r2SCAN with hybrid band edges gives the a-Si₀.₉Mg₀.₁O₁.₉/indium antimonide interface (remark: a learned potential made the glass; this method failed its lab check) a conduction-edge offset (barrier for electrons) of 4.613 eV and a valence-edge offset (barrier for holes) of 4.239 eV.
r2SCAN+rVV10 with HSE06 band edges predicts that Fm-3m ThSe(100) on C2/m As2Te3(100) (remark: this method failed a lab check: a barrier's change between two metals on one substrate) has an electron barrier height of -0.11 eV and a hole barrier height of 0.77 eV.
r2SCAN+rVV10 with HSE06 band edges predicts that R3̄m Bi₃Se₄(0001)/P3̄m1 tin diselenide (0001) (remark: this method failed a lab check: a barrier's change between two metals on one substrate) has an electron barrier height of 0.18 eV and a hole barrier height of 1.09 eV.
r2SCAN with HSE06 band edges gives titanium aluminide/cadmium selenide (0001) (remark: this method failed a lab check: a barrier's change between two contacts on one III–V crystal; this method failed a lab check: a barrier's change between two nitrides or other such compounds on Si or Ge) an electron barrier height of -0.25 eV and a hole barrier height of 1.66 eV.
r2SCAN with HSE06 band edges gives dicobalt silicide/AlGaSb₂(110) (remark: this method failed a lab check: a barrier's change between two contacts on one III–V crystal; this method failed a lab check: a barrier's change between two nitrides or other such compounds on Si or Ge) an electron barrier height of 0.22 eV and a hole barrier height of 0.63 eV.
r2SCAN with HSE06 band edges gives TaSn₂/SiGe(110) (remark: this method failed its lab check) an electron barrier height of 0.71 eV and a hole barrier height of 0.32 eV.
r2SCAN with HSE06 band edges predicts that HfNi₂Si₂/SiGe(001) (remark: this method failed its lab check) has an electron barrier height of 0.73 eV and a hole barrier height of 0.31 eV.
r2SCAN with HSE06 band edges predicts that IrSn₂/diamond(110) (remark: this method failed its lab check) has an electron barrier height of 4.08 eV and a hole barrier height of 1.22 eV.